Calculations on ordered Ge0.5Sn0.5O2 [C2] with DFT-PBEsol yield an energy of formation of -1.51 eV per atom. Calculations on Tl3WO3F3 [R3] with DFT-HSE06 yield a lattice constant a of 6.444 Å, a lattice constant c of 16.27 Å, a density of 7.680 g/cm³, a mean distance to the nearest neighbour of 2.183 Å, a shortest distance from Tl to its first shell of neighbours of 2.729 Å and a longest distance from Tl to its first shell of neighbours of 2.901 Å. Calculations on SrAsH [R3m] (under biaxial strain of +1.5% in the (0001) plane) with DFT-HSE06 yield a mean electron mass of 0.38 electron masses. With B1WC, we obtain for K2NiF4-type calcium orthogermanate [I4/mmm] a calculated smallest direct gap of 5.355 eV. Calculations on WFeCo6 [I4/mmm] (in the unit cell of WFeIr6) with PBEsol+DMFT yield a largest lasting moment of a d shell in the paramagnet of 2.882 μB and a largest instantaneous moment of a d shell of 2.998 μB. With HSE12, we obtain for Sr2MnTaO6 [Fm-3m] a net moment of 0.40 μB per atom. Calculations on Mg2Hg3ZnS6 [P3m1] (at 1 GPa) with DFT-HSE06 yield a lattice constant a of 4.052 Å, a lattice constant c of 19.83 Å, a density of 5.346 g/cm³, a mean distance to the nearest neighbour of 2.455 Å, a shortest distance from Hg to its first shell of neighbours of 2.528 Å and a longest distance from Hg to its first shell of neighbours of 2.540 Å. Calculations on NbMo6Cr [Cmmm] with SevenNet-0 (machine-learned potential) yield a shear modulus (Hill average) of 34.23 GPa, a Young's modulus (Hill average) of 97.86 GPa, a Poisson's ratio (Hill average) of 0.429, a longitudinal speed of sound in a polycrystal of 5.404 km/s, a transverse speed of sound in a polycrystal of 1.901 km/s and an elastic Debye temperature of 256.4 K.